{"formula": "cubic Ru4NiPt3P4", "sg": "P-43m, no. 215", "xc": "hybrid DFT (HSE06)", "K_0 [GPa]": 264}
{"formula": "orthorhombic ordered Al0.5Ga0.5P0.25As0.75", "sg": "Pmm2, no. 25", "xc": "PET-OMAD-S (machine-learned potential)", "cell volume per atom [A^3/atom]": 22.2}